Calculated properties

Calculations on Pt on Zn's site in wurtzite ZnO (space group P63mc) (charge +2, spin 1, about C3v symmetry, nucleus: Zn with 4 O at 1.94 to 2.02 Å, 3.36 Å from the atom with the most spin, mean of 6 alike) with PBEsol on HSE06 geometries (remark: the ground state is unsure; the isotropic part lacks core polarization) yield a ⁶⁷Zn Fermi contact parameter a of 0.01 MHz and a Zn-67 anisotropic HFCC A_dip (A∥ = A_iso + 2A_dip) of 0.92 MHz.